First-principles data

Neutral antisite germanium on the antimony sublattice (Ge_Sb) (next to 6 Te) in a sheet of GeSb₂Se₂Te₂ (28-atom supercell, referenced to the pure elements) was studied in MACE-MPA-0+D3(BJ) (machine-learned potential), where its ΔEf equals -0.1 eV.
Within r2SCAN+D3(BJ), a neutral S-on-Se antisite in Ga4Te2SeS (P3m1) (32-atom cell, from the pure elements) (remark: doubtful: it includes the strain energy of another functional's geometry) is found to have a ΔEf of -0.1 eV.